First-principles data

| crystal | method | remark | result |
|---|---|---|---|
| the reaction AlF2* → AlF* + F* on Mo(111) | rev-vdW-DF2 | this method missed its lab check | ETS − EIS, with the adsorbed reactant as initial state 0.70 eV |
| the reaction cyclo[CH(SiH3)CHCHCHCH]* → (Cp)* + SiH3* on Si-terminated C49-TiSi2(021) (axes a < c < b) | r²SCAN+rVV10//rev-vdW-DF2 | the same calculation in rev-vdW-DF2 missed its lab check; the barrier may be too low, as DFT didn't follow the whole path | ETS − EIS, with the adsorbed reactant as initial state 1.20 eV; ETS − E(gas-phase reactant) -0.78 eV |